First-principles data

Formula  System  Method  d_min(Hf_ads-Ni_surf) [angstrom]
tetrakis(dimethylamido)hafnium adsorbed on bare Ni(100)  coverage 1.04 per nm², intact  rev-vdW-DF2  2.58